Calculated properties

β-carborundum, C-site Ca
functional: HSE06 hybrid DFT
d_NN(Ca–Si) at q = +1: 2.44 Å
off-center displacement of Ca (charge state +1): 0.95 Å
d_NN(Ca–Si) at q = 0: 2.45 Å
off-center displacement of Ca (charge state 0): 0.93 Å

GeSi3 (space group P-4m2), Ge-site Ca, an ordered alloy
functional: r2SCAN meta-GGA
remark: this charge state isn't settled
d_NN(Ca–Si) at q = +1: 2.84 Å
off-center displacement of Ca (charge state +1): 1.05 Å
d_NN(Ca–Si) at q = -1: 2.84 Å
off-center displacement of Ca (charge state -1): 1.01 Å
d_NN(Ca–Si) at q = -2: 2.83 Å
off-center displacement of Ca (charge state -2): 1.02 Å